crystal; space group; case; functional; remark; result
CuAg6; I4/mmm, No. 139; Au_Ag center (site 1 of 3), 1 in 30; SOGGA11; -; density of states within about 0.4 eV of the Fermi level 0.288 states/eV per atom
IrRh2NiAl4; R-3m; -; MACE-MPA-0 (machine-learned potential); without LO-TO splitting; highest zone-center phonon 327 cm-1